First-principles data

| Formula | Space group | Case | Theory | Result |
|---|---|---|---|---|
| Y1.75Ca0.25Ru2O7 | Fd-3m | random alloy | r2SCAN | mean nearest neighbour distances (Y–O) 2.39 Å; mean nearest neighbour distances (Ca–O) 2.47 Å |
| Si$_{0.071}$Sn$_{0.929}$O$_2$ | P4$_2$/mnm | randomly mixed alloy | r2SCAN | mean nearest neighbour distances (Sn–O) 2.06 Å; mean nearest neighbour distances (Si–O) 1.85 Å |
| SrHf$_{0.75}$Zr$_{0.25}$O$_3$ | Pnma | randomly mixed alloy | r2SCAN | mean nearest neighbour distances (Zr–O) 2.10 Å; mean nearest neighbour distances (Hf–O) 2.08 Å |
| Ni$_3$Ge$_{0.25}$Ga$_{0.75}$ | Pm$\bar{3}$m | randomly mixed alloy | r2SCAN | mean nearest neighbour distances (Ni–Ge) 2.50 Å; mean nearest neighbour distances (Ni–Ga) 2.50 Å |
| CaLu0.5Al1.5O4 | Pnma | random alloy | r2SCAN | mean nearest neighbour distances (Lu–O) 2.18 Å; mean nearest neighbour distances (Al–O) 1.96 Å |
| Cu2.25Ag0.75AsS4 | Pmn21 | random alloy | r2SCAN | mean nearest neighbour distances (Cu–S) 2.30 Å; mean nearest neighbour distances (Ag–S) 2.50 Å |
| Ir$_{0.048}$Pt$_{0.952}$S$_2$ | P$\bar{3}$m1 | randomly mixed alloy | r2SCAN+rVV10 | mean nearest neighbour distances (Pt–S) 2.39 Å; mean nearest neighbour distances (Ir–S) 2.37 Å |
| HgS$_{0.371}$Te$_{0.629}$ | F$\bar{4}$3m | randomly mixed alloy | r2SCAN+rVV10 | mean nearest neighbour distances (Hg–Te) 2.81 Å; mean nearest neighbour distances (Hg–S) 2.59 Å |